DFT results

At the r²SCAN+rVV10 level, I41/amd HfSiO4(100) on C2/c Y2SiO5(10-1) shows a work of separation of 1.81 J m⁻², a shortest interatomic distance across the interface of 2.12 Å and an interface dipole potential of 1.61 eV.
At the HSE06+SOC level, the InAs/In0.5Al0.125Ga0.375Sb interface, coherently strained to (001)-oriented In0.25Ga0.75Sb shows an electron barrier from InAs into In0.5Al0.125Ga0.375Sb of 0.864 eV, a hole barrier from InAs into In0.5Al0.125Ga0.375Sb of -0.513 eV, a calculated energy gap of InAs of 0.094 eV and a calculated energy gap of In0.5Al0.125Ga0.375Sb of 0.445 eV.
At the r²SCAN+rVV10 level, rhombohedral ZnPdF6(01-12) covered by rhombohedral InGaZnO4(11-20) shows a work of separation of 0.77 J m⁻², a shortest interatomic distance across the interface of 1.84 Å and an interface dipole potential of -1.36 eV.
At the r²SCAN+rVV10 level, cubic ZnSe(110) covered by cubic TmAu(110) (remark: this method failed a lab check: work of separation) shows a work of separation of 1.39 J m⁻².